Computed values

Ca₆HfSe₂S₆ (Fm-3m, No. 225) / r2SCAN / ΔH_mix relative to Ca₆HfS₈ (Fm-3m) and Ca₆HfSe₈ (Fm-3m): 12.96 meV atom⁻¹ / Poisson's ratio ν_H in the Hill approximation: 0.223 / speed of sound (longitudinal, polycrystalline): 5.433 km/s / polycrystalline transverse sound velocity: 3.245 km/s / Θ_D (elastic): 365.3 K